## Hf3TlC [Pm-3m]
r2SCAN+rVV10 results
bulk modulus: 156 GPa

## tetragonal NaAu$_4$In$_2$ [I4/mcm]
r2SCAN with the coupling to phonons results
Sommerfeld coefficient γ in r2SCAN: 8.32 mJ/(mol K²)

## Tb2TeS2 [Immm]
hybrid DFT (HSE06) results
volume: 30.6 Å³ per atom

## orthorhombic Sr$_2$SnBi$_2$ [Immm]
r2SCAN+rVV10, from the optical spectrum results
plasma energy of the free electrons: 4.03 eV

## Rb4TeO5 [I4]
DFT (r2SCAN) results
magnetic moment: 0.00 μB per atom

## tetragonal FeCo$_3$Al$_2$ [P4/mmm]
DFT-PBEsol results
phonon-limited resistivity at 300 K along the best direction: 4.50 μΩ cm

## orthorhombic lead bromochloride [Pnma]
r2SCAN+rVV10 results
shear modulus: 16 GPa
Young's modulus: 41 GPa

## LaBi3Ni4O12 [P1]
r2SCAN+U results
largest atomic moment: 1.66 μB
magnetisation: 0.00 T
lead of parallel spins over the best other order: -66 meV per magnetic atom

## antiperovskite La$_3$SnN
DFT (r2SCAN) results
density: 6.83 g/cm³
energy above competing phases: -39 meV/atom
cohesive energy: 5.11 eV/atom
states at Fermi level: 0.63 per eV per atom

## cubic VIrBe$_4$ [F-43m], start: r²SCAN
G₀W₀@r2SCAN results
lifetime of electrons at 2 eV by G0W0: 2.13 fs
inelastic mean free path of electrons at 2 eV by G0W0: 1.1 nm
lifetime of holes at 2 eV by G0W0: 10.1 fs
inelastic mean free path of holes at 2 eV by G0W0: 2.6 nm
inelastic mean free path of electrons at 5 eV by G0W0: 0.9 nm

## tetragonal YTa$_2$Al$_4$ [I4/mmm]
isotropic Eliashberg theory in r2SCAN results
superconducting temperature by isotropic Eliashberg theory in r2SCAN: 0.0 K

## orthorhombic Au$_2$(SeO$_3$)$_2$(SeO$_4$) [Cmc2$_1$]
HSE06+D3 results
calculated least direct gap: 2.89 eV
calculated band gap with spin-orbit coupling: 2.84 eV
density: 5.98 g/cm³
energy above competing phases: 24 meV/atom

## tetragonal SrNb$_2$Sb$_2$O$_9$ [I4/mmm]
a calculation of effective masses (r2SCAN on HSE06's structure, without spin-orbit coupling) results
density-of-states mass of the electrons: 1.00 mₑ
density-of-states mass of the holes: 4.98 mₑ
mean hole mass: 4.05 mₑ
electrons' least distance to the next band, among the states near their edge: 0.00 eV
electron mass in the lightest direction: 0.38 mₑ
electron mass in the heaviest direction: 4.60 mₑ

## double perovskite barium indium niobate
hybrid DFT (HSE06) results
calculated band gap: 5.20 eV

## rhombohedral Na$_8$Sn$_3$ [R-3m]
DFT (r2SCAN) results
magnetic moment: 0.00 μB per atom

## orthorhombic ScAsTe [Pnma]
r2SCAN+D4 results
volume: 22.2 Å³ per atom